Computed values

AlCNNb [#156] / optPBE-vdW / density of states within about 0.4 eV of the Fermi energy 0.170 states/eV per atom